## barium zirconium tin oxide Ba2ZrSnO6 [P4/mmm], uniaxial [001] strain of +1.5%
GGA-PBEsol results
cell parameter a: 4.152 angstrom
c-axis length: 8.384 angstrom
density: 6.670 g/cm3
average nearest-neighbor distance: 2.247 angstrom
minimum distance from Zr to its nearest neighbors: 2.076 angstrom
maximum first-shell Zr–neighbour separation r_max: 2.114 angstrom

## ordered Cd0.5Zn0.5Te [R3m]
PBE+D3(BJ) results
computed bandgap energy: 0.75 eV

## ordered Ga1.5Al0.5O3 [Cm], uniaxial [010] strain of +2%
PBEsol+D3(BJ) results
remark: doubtful
harmonic average of the effective mass of holes over crystal directions: 3.527 mₑ

## B1 O4 Sb1 [I4_1/amd]
LDA results
remark: without LO-TO splitting
highest optical phonon frequency at Γ: 979 cm-1

## As2 In3 P1 [P3m1]
GGA-PBE results
softest optical mode frequency at q = 0 (negative if unstable): 37.81 cm-1

## Ge3 Ni3 Pt1 Si1 [Pm], (001) plane strained biaxially by -3.6%
GGA-PBEsol results
volume per atom: 13.2 Å³ per atom

## Co-Ni-Al compound CoNiAl [I4mm]
GGA-PBEsol results
net magnetic moment μ: 0.39 μ_B/atom

## ordered CdS0.5Se0.5 [P-4m2], P-4m2 atomic arrangement with 67% mixed pairs
LDA results
energy per atom referenced to the I212121 atomic arrangement: 1.933 meV atom⁻¹